Computed values

compound & space group & functional & remark & mean electron mass [m_e] \\
\hline
CdGePSb & #24 & r2SCAN+rVV10 & doubtful: the gap is so narrow that the bands may be inverted & 0.03 \\
BeMg$_3$S$_4$ & #215 & r²SCAN & - & 0.42 \\
Cu$_2$ZnY$_2$Se$_5$ & #8 & PBEsol & - & 0.28 \\
CaAg$_2$SiS$_4$ & #23 & PBEsol & - & 0.27 \\
Ga2Te2Se & I41md & r²SCAN & - & 0.42 \\
BaSrNBr & #160 & LAK & - & 0.70 \\
In$_2$Ga$_5$P$_7$ & #160 & HSE06 & - & 0.18 \\
CsNa$_2$SbO$_4$ & #121 & LDA & - & 0.42 \\